Calculated properties

AlN constrained to the flat-layered hexagonal structure with Sc (16.7% of total cations) segregated to every second cation layer along [0001], stress-free, Al40Sc8N48 cell by PBEsol (remark: not checked against measurements) => energy difference from the wurtzite phase, E − E_wurtzite 114.2 meV per formula unit
layered hexagonal Al0.67Sc0.33N, held flat, with Si substituted on 6.25% of cation sites and 2.08% of cation sites left vacant for charge compensation, stress-free, one quasi-random Al28Sc16Si3N48 cell by PBEsol (remark: not checked against measurements) => energy difference from the wurtzite phase, E − E_wurtzite 71.9 meV per formula unit
gadolinium-doped Al0.67Sc0.33N, hexagonal BN-like polymorph with planarity enforced, 12.5% cation-site doping, stress-free, one quasi-random Al26Sc16Gd6N48 cell by PBEsol (remark: not checked against measurements) => energy difference from the wurtzite phase, E − E_wurtzite 78.1 meV per formula unit
dysprosium-doped GaN, hexagonal BN-like polymorph with planarity enforced, 33.3% cation-site doping, stress-free, one quasi-random Ga32Dy16N48 cell by r²SCAN+rVV10 (remark: not checked against measurements) => energy difference from the wurtzite phase, E − E_wurtzite 263.9 meV per formula unit
rock salt GaN with Mg on 16.7% of the cation sites and Zr on 16.7% of the cation sites, stress-free, one quasi-random Ga32Mg8Zr8N48 cell by PBEsol (remark: the same calculation in r2SCAN+rVV10 missed its lab check) => energy difference from the wurtzite phase, E − E_wurtzite 372.9 meV per formula unit
rock salt AlN with In on 16.7% of the cation sites, stress-free, one quasi-random Al40In8N48 cell by HSE06 on r²SCAN+rVV10 geometries (remark: the same calculation in r2SCAN+rVV10 missed its lab check) => energy difference from the wurtzite phase, E − E_wurtzite 478.1 meV per formula unit
layered hexagonal (held flat) Ga0.75Sc0.25N with Gd on 16.7% of the cation sites, stress-free, one quasi-random Ga28Sc12Gd8N48 cell by r²SCAN (remark: not checked against measurements) => energy difference from the wurtzite phase, E − E_wurtzite 189.9 meV per formula unit
layered hexagonal (held flat) GaN with Zn on 8.33% of the cation sites and Hf on 8.33% of the cation sites, stress-free, one quasi-random Ga40Zn4Hf4N48 cell by HSE06 on r²SCAN+rVV10 geometries (remark: not checked against measurements) => energy difference from the wurtzite phase, E − E_wurtzite 363.7 meV per formula unit
vacancy-compensated Hf-doped zinc-blende AlN (Hf on 6.25% and vacancies on 2.08% of cation sites), stress-free, one quasi-random Al44Hf3N48 cell by r²SCAN+rVV10 (remark: not checked against measurements) => energy difference from the wurtzite phase, E − E_wurtzite 62.9 meV per formula unit
B-substituted GaN in the zinc blende structure, with a B cation site fraction of 16.7%, stress-free, one quasi-random Ga40B8N48 cell by HSE06 on r²SCAN+rVV10 geometries (remark: not checked against measurements) => energy difference from the wurtzite phase, E − E_wurtzite 16.8 meV per formula unit
vacancy-compensated Zr-doped zinc-blende Al0.75Sc0.25N (Zr on 18.8% and vacancies on 6.25% of cation sites), stress-free, one quasi-random Al24Sc12Zr9N48 cell by PBEsol (remark: not checked against measurements) => energy difference from the wurtzite phase, E − E_wurtzite 158.3 meV per formula unit
rock salt-type AlN:Er (25% of cations), stress-free, one quasi-random Al36Er12N48 cell by r²SCAN+rVV10 (remark: this method missed its lab check) => energy difference from the wurtzite phase, E − E_wurtzite 339.7 meV per formula unit